First-principles data

HSE06 ΔSCF on r²SCAN geometries gives an O atom (of a hydroxyl; neighbours Zn at 2.21 Å (which has 4 O), In at 2.26 Å (6 O), In at 2.43 Å (6 O); H at 0.973 Å; 0.97 Å from the defect) at interstitial H (charge +1; as a hydroxyl; nearest metals Zn at 2.6 Å, In at 2.6 Å, In at 2.7 Å, Ga at 3.3 Å and Ga at 3.6 Å) in low-density a-InGaZnO4 (ρ = 4.75 g/cm³) (remark: a learned potential made the glass; includes a lasting rearrangement of the glass; without the cell's charged background, about 0.2 eV higher per unit of positive charge) an O 1s chemical shift in binding energy, referenced to the average of all O sites in the defect-free film of 1.61 eV.